First-principles data

trigonal MgMnTeO₆ (space group P312, No. 149) was studied in sX-LDA (remark: not the ground state), where its calculated largest spacing between adjacent energy levels near the Fermi level equals 2.868 eV, its calculated HOMO-LUMO gap equals 2.868 eV and its largest single-site spin moment (m_max) equals 3.586 μB. Within DD-RSH-CAM, a substitutional Lu impurity at the Gd site in gadolinium titanate pyrochlore (1/8 substitution) is found to have a calculated largest spacing between adjacent energy levels near the Fermi level of 5.521 eV, a calculated HOMO-LUMO gap of 5.521 eV, a net spin magnetisation per cell of 49 μB and a largest single-site spin moment (m_max) of 6.901 μB. As measured, undoped Gd2Ti2O7 (cubic pyrochlore, Fd-3m) has a band gap of 3.5 eV. A substitutional Na impurity at the Sn site in orthorhombic Ca₂SnO₄ (calcium orthostannate) (space group Pbam, No. 55) (1/4 substitution) was studied in HSE06 hybrid DFT, where its calculated largest spacing between adjacent energy levels near the Fermi level equals 2.667 eV, its calculated HOMO-LUMO gap equals 0.365 eV, its net spin magnetisation per cell equals 3 μB and its largest single-site spin moment (m_max) equals 0.801 μB. In the lab, undoped Ca2SnO4 (Pbam) shows a band gap of 5.05 eV. Within r²SCAN50, a substitutional La impurity at the Y site (site 2 of 2) in tetragonal Y₂GeMoO₈ (space group I4̄, No. 82) (with 25% lanthanum) is found to have a calculated largest spacing between adjacent energy levels near the Fermi level of 7.379 eV and a calculated HOMO-LUMO gap of 7.379 eV. Within B1WC, a substitutional Sr impurity at the K site (site 1 of 2) in rhombohedral K₂ScTlI₆ (space group R3, No. 146) (1/8 substitution) is found to have a calculated largest spacing between adjacent energy levels near the Fermi level of 2.908 eV, a net spin magnetisation per cell of 1 μB and a largest single-site spin moment (m_max) of 0.262 μB. scheelite-type strontium molybdate (space group I4₁/a, No. 88) was studied in evGW0@r²SCAN, where its calculated largest spacing between adjacent energy levels near the Fermi level equals 6.338 eV and its calculated HOMO-LUMO gap equals 6.338 eV. orthorhombic K₂SiAs₂ (space group Ibam, No. 72) was studied in PBEsol+D3(BJ), where its calculated largest spacing between adjacent energy levels near the Fermi level equals 0.973 eV and its calculated HOMO-LUMO gap equals 0.973 eV. CsAuZnSe2 (space group C2/m) was studied in HSE06 hybrid DFT, where its calculated largest spacing between adjacent energy levels near the Fermi level equals 2.748 eV and its calculated HOMO-LUMO gap equals 2.748 eV.